Calculated properties

Within ωB97M-V//ωB97X-D3(BJ), gaseous WCl5(thf)⁻ (triplet, anion of: pentachloro(tetrahydrofuran)tungsten) (remark: the singlet is spin-contaminated, so the true gap is probably about twice this) is found to have a singlet–triplet electronic energy gap (ES − ET) of 0.33 eV.
Within ωB97M-V//ωB97X-D3(BJ), gaseous NiF(iPr-amd) (name: (N,N'-diisopropylacetamidinato)fluoronickel) (remark: the singlet is spin-contaminated, so the true gap may differ much) is found to have a singlet–triplet electronic energy gap (ES − ET) of 0.39 eV.